Simulation summary

Within rVV10, ordered Ga2Se0.5Te2.5 in Cm is found to have a ΔEf of -0.16 eV/atom.
Within rSCAN, AlLuO3 in R3c (remark: doubtful: it includes the strain energy of another functional's geometry) is found to have a ΔEf of -3.71 eV/atom.
ordered Hf0.5Ti0.5N in Pmmn was studied in DFT-PBEsol, where its ΔEf equals -1.80 eV/atom.
Within MACE-MPA-0+D3(BJ) (machine-learned potential), GaInCu2O4 in P2/m is found to have a ΔEf of -1.35 eV/atom.
When AlLaO3 (perovskite, R-3c) is measured, the formation enthalpy is -1801.6 kJ/mol (298 K). AlLaO3 in I4/mcm was studied in MACE-MPA-0 (machine-learned potential), where its ΔEf equals -3.46 eV/atom.
TiZrPb2O6 in R3m was studied in DFT-PBEsol, where its ΔEf equals -2.45 eV/atom.
Within AM05, Sn4As in I4/mmm is found to have a ΔEf of 0.04 eV/atom.
Within DFT-r2SCAN, Zn3SSeTe in Imm2 is found to have a ΔEf of -0.76 eV/atom.
Within DFT-PBE, Pb3SiS8 in R-3m (remark: doubtful: it includes the strain energy of another functional's geometry) is found to have a ΔEf of -0.08 eV/atom.
Within rev-vdW-DF2, HfSi3C3Sn in P3m1 is found to have a ΔEf of 0.00 eV/atom.
PbSb4Te7 in P-3m1 was studied in PBE+rVV10L (remark: doubtful: it includes the strain energy of another functional's geometry), where its ΔEf equals -0.16 eV/atom.
Within DFT-PBEsol, SnNbO4 in R-3m is found to have a ΔEf of -2.08 eV/atom.